First-principles data

Crystal & Space group & System & Theory & Remark & Result \\
\hline
zinc-blende SiGe & F-43m & Co on Si's site, an ordered alloy, net spin 2 μB at charge -1 and 3 μB at charge -2 & DD-r2SCAN & - & offset ΔQ of the potential energy curve minima for charge states -1 and -2 1.88 amu^½ Å; largest atomic displacement between the -1 and -2 charge states 0.08 Å \\
monoclinic ZrO$_{2}$ & P2$_{1}$/c & Re$_\text{Zr}$ defect, net spin 2 μB at charge -1 and 1 μB at charge -2, in a metastable form at charge -2 & HISS & one charge is never the lowest (negative U) & offset ΔQ of the potential energy curve minima for charge states -1 and -2 2.06 amu^½ Å; largest atomic displacement between the -1 and -2 charge states 0.14 Å \\
O interstitial near the Si$_{4}$O$_{5}$N$_{2}$–Si(001) interface & - & 5.0 Å into the amorphous Si4O5N2 from interface 2, bonded to 1 N + 1 Si at charge 0, bonded to 2 Si at charge -2 & HSE06 & one site in one model; its depth differs with its charge; this method missed its lab check; includes rebonding & total mass-weighted displacement, 0/-2 15.5 amu^½ Å \\
interstitial H near the interface of monoclinic ZrO2(001) on amorphous SiO2 & - & 0.9 Å into the amorphous SiO2 from interface 1, bonded to 1 O at charge +1, bonded to 1 Si at charge -1 & HSE06 & one site in one model; a metastable level; includes a wider rearrangement of the stack; the H stays a proton, with its electrons on the stack's own atoms; this method missed its lab check; includes rebonding & total mass-weighted displacement, 0/-1 13.8 amu^½ Å \\
w-AlN & - & Hg$_\text{Al}$ defect, net spin 2 μB at charge +1 and 1 μB at charge 0 & HISS & - & offset ΔQ of the potential energy curve minima for charge states +1 and 0 2.67 amu^½ Å; largest atomic displacement between the +1 and 0 charge states 0.17 Å \\
diamond-cubic Ge & Fd-3m & Co on Ge's site, net spin 1 μB at charge 0 and 2 μB at charge -1 & DD-r2SCAN & may be a broken-symmetry spin state; depends on the cell's size & offset ΔQ of the potential energy curve minima for charge states 0 and -1 1.63 amu^½ Å; largest atomic displacement between the 0 and -1 charge states 0.06 Å \\
monoclinic HfO$_{2}$ & - & Hg$_\text{Hf}$ defect, net spin 1 μB at charge -3 and 0 μB at charge -4, in a metastable form at charge -4 & HSE06 & one charge is never the lowest (negative U) & offset ΔQ of the potential energy curve minima for charge states -3 and -4 15.72 amu^½ Å; largest atomic displacement between the -3 and -4 charge states 1.09 Å \\
β-Si3N4 & P63/m & Re on Si's site, net spin 2 μB at charge +1 and 1 μB at charge 0 & r2SCAN & - & offset ΔQ of the potential energy curve minima for charge states +1 and 0 1.75 amu^½ Å; largest atomic displacement between the +1 and 0 charge states 0.11 Å \\
alpha-quartz SiO$_{2}$ & - & Be$_\text{Si}$ defect, net spin 1 μB at charge -1 and 0 μB at charge -2 & DD-r2SCAN & - & offset ΔQ of the potential energy curve minima for charge states -1 and -2 2.15 amu^½ Å; largest atomic displacement between the -1 and -2 charge states 0.33 Å \\
4H-SiC & P6$_{3}$mc & S$_\text{Si}$ defect, on the quasi-cubic site of Si, net spin 0 μB at charge +2 and 1 μB at charge +1 & DD-r2SCAN & the same atoms are lower as another defect & offset ΔQ of the potential energy curve minima for charge states +2 and +1 2.05 amu^½ Å; largest atomic displacement between the +2 and +1 charge states 0.40 Å \\
oxygen vacancy near the a-HfO$_{2}$/a-InGa$_{3}$Zn$_{2}$O$_{8}$ interface & - & 1.0 Å into the amorphous HfO2 from interface 1, at a site bonded to 3 Hf & HSE06 & one site in one model; one charge is only metastable; includes a wider rearrangement of the stack; a lower structure may be missing; this method missed its lab check; includes rebonding & total mass-weighted displacement, +2/0 40.6 amu^½ Å \\
H interstitial near the SiO$_{2}$–Si(110) interface & - & 7.5 Å into the Si from interface 2, bonded to 2 Si at charge +1, bonded to 1 Si at charge -1 & HSE06 & one site in one model; this method missed its lab check; includes rebonding & total mass-weighted displacement, +1/-1 5.1 amu^½ Å \\
alpha-Al$_{2}$O$_{3}$ & R$\bar{3}$c & Ir$_\text{i}$ defect, net spin 0 μB at charge +3 and 1 μB at charge +2, in a metastable form at charge +2 & DD-r2SCAN & the same atoms are lower as another defect & offset ΔQ of the potential energy curve minima for charge states +3 and +2 2.01 amu^½ Å; largest atomic displacement between the +3 and +2 charge states 0.23 Å \\
interstitial H near the interface of HfO$_{2}$/SiO$_{2}$ on Si(110) & - & 2.3 Å into the amorphous HfO2 from interface 3, the second interface of SiO2 with HfO2, bonded to 1 O at charge +1, bonded to 3 Hf at charge -1 & HSE06 & one site in one model; one charge is only metastable; its depth differs with its charge; this method missed its lab check; includes rebonding & total mass-weighted displacement, +1/0 5.2 amu^½ Å \\
beta-Ga$_{2}$O$_{3}$ & - & Ni$_\text{Ga}$ defect, on the Ga site with 6 O neighbours at a mean 2.00 Å, net spin 0 μB at charge +1 and 1 μB at charge 0 & HSE06 & - & offset ΔQ of the potential energy curve minima for charge states +1 and 0 1.82 amu^½ Å; largest atomic displacement between the +1 and 0 charge states 0.19 Å \\
hexagonal La$_{2}$O$_{3}$ & - & Mn$_\text{La}$ defect, net spin 2 μB at charge +2 and 3 μB at charge +1 & HISS & one charge is never the lowest (negative U) & offset ΔQ of the potential energy curve minima for charge states +2 and +1 3.04 amu^½ Å; largest atomic displacement between the +2 and +1 charge states 0.26 Å \\